## tetragonal CaFe<sub>2</sub>Al<sub>3</sub> [P4/mmm, No. 123], at the lattice parameters of CaRu<sub>2</sub>Al<sub>3</sub>
SevenNet-0 (machine-learned potential) results
remark: without LO-TO splitting
top optical phonon: 282 cm-1